{"formula": "GaAlN2 (11-20) surface", "sg": "R3m", "case": "9.4 Å film", "xc": "r²SCAN", "γ_surf [J/m^2]": 2.26}
{"formula": "Na3Sn", "sg": "I4/mmm", "case": "(100) surface, 9.6 Å film", "xc": "r²SCAN+SOC", "remark": "doubtful: it includes the strain energy of another functional's geometry", "γ_surf [J/m^2]": 0.40}
{"formula": "Sb2InP3", "sg": "P-6m2", "case": "(11-20) surface, 9.2 Å film", "xc": "r²SCAN+D3(BJ)", "remark": "doubtful: it includes the strain energy of another functional's geometry", "γ_surf [J/m^2]": 0.40}
{"formula": "ZrTiO4 (100) surface", "sg": "C2/m", "case": "6.1 Å film", "xc": "SevenNet-0 (machine-learned potential)", "γ_surf [J/m^2]": 0.48}
{"formula": "GaAl4P5 (100) surface", "sg": "Imm2", "case": "7.8 Å film", "xc": "GGA-PBE", "γ_surf [J/m^2]": 0.87}
{"formula": "ThHg2 (11-20) surface", "sg": "P63/mmc", "case": "4.8 Å film", "xc": "PET-OMat-S (machine-learned potential)", "γ_surf [J/m^2]": 0.79}
{"formula": "LaCuOS (100) surface", "sg": "P4/nmm", "case": "5.9 Å film", "xc": "GGA-PBEsol", "γ_surf [J/m^2]": 0.92}
{"formula": "CoNi (11-20) surface", "sg": "R-3m", "case": "6.1 Å film", "xc": "MEAM (force field)", "γ_surf [J/m^2]": 2.02}
{"formula": "AlN", "sg": "F-43m", "case": "(110) surface, 7.7 Å film", "xc": "MACE-MPA-0+D3(BJ) (machine-learned potential)", "γ_surf [J/m^2]": 2.65}
{"formula": "Zr3CN2 (10-10) surface", "sg": "P-3m1", "case": "11.3 Å film", "xc": "LDA", "remark": "doubtful: it includes the strain energy of another functional's geometry", "γ_surf [J/m^2]": 3.27}
{"formula": "CoNiAs2 (11-20) surface", "sg": "P-3m1", "case": "5.4 Å film", "xc": "GGA-PBEsol", "remark": "doubtful: it includes the strain energy of another functional's geometry", "γ_surf [J/m^2]": 1.38}
{"formula": "MgSiO3 (100) surface", "sg": "C2/m", "case": "10.3 Å film", "xc": "MACE-MPA-0 (machine-learned potential)", "γ_surf [J/m^2]": 0.86}
{"formula": "wurtzite GaP (10-10) surface", "case": "6.6 Å film", "xc": "SevenNet-0 (machine-learned potential)", "γ_surf [J/m^2]": 0.62, "experiment": "GaP (F-43m): surface energy = 2 J/m² (single crystal, (111) face, indentation bend fracture)"}
{"formula": "Hf3ZrN4 (010) surface", "sg": "C2/m", "case": "8.0 Å film", "xc": "PET-OMat-S (machine-learned potential)", "γ_surf [J/m^2]": 2.21}
{"formula": "Li3In (110) surface", "sg": "Fm-3m", "case": "9.4 Å film", "xc": "RPBE", "remark": "doubtful: it includes the strain energy of another functional's geometry", "γ_surf [J/m^2]": 0.58}
{"formula": "NbAsP", "sg": "C2/m", "case": "(100) surface, 11.9 Å film", "xc": "r²SCAN", "γ_surf [J/m^2]": 2.21}
{"formula": "Mo2Ga5 (100) surface", "sg": "P4/mbm", "case": "13.7 Å film", "xc": "GGA-PBE", "γ_surf [J/m^2]": 1.44}
{"formula": "CuInSe2", "sg": "P3m1", "case": "(11-20) surface, 8.1 Å film", "xc": "GGA-PBE", "remark": "doubtful: it includes the strain energy of another functional's geometry", "γ_surf [J/m^2]": 0.21}
{"formula": "TiCuAl2 (100) surface", "sg": "Pmn21", "case": "4.1 Å film", "xc": "GGA-PBEsol", "γ_surf [J/m^2]": 1.70}
{"formula": "Zr3Ti2N5", "sg": "C2/m", "case": "(100) surface, 3.5 Å film", "xc": "SevenNet-0 (machine-learned potential)", "γ_surf [J/m^2]": 1.73}
{"formula": "Co2InSb", "sg": "C2/m", "case": "(100) surface, 6.0 Å film", "xc": "GGA-PBEsol", "γ_surf [J/m^2]": 1.43}
{"formula": "Pb2SSe", "sg": "P4/mmm", "case": "(110) surface, 12.0 Å film", "xc": "GGA-PBEsol", "γ_surf [J/m^2]": 0.24}
{"formula": "K (110) surface", "sg": "Im-3m", "case": "11.2 Å film", "xc": "GGA-PBEsol", "remark": "doubtful: it includes the strain energy of another functional's geometry", "γ_surf [J/m^2]": 0.12, "experiment": "K (Im-3m): mean surface energy = 0.12 J/m²"}
{"formula": "white tin (Sn)", "case": "(001) surface, 6.3 Å film", "xc": "PET-OMat-S (machine-learned potential)", "γ_surf [J/m^2]": 0.26, "experiment": "Sn (I41/amd): mean surface energy = 0.685 J/m² (in Sn vapour, wire stretching)"}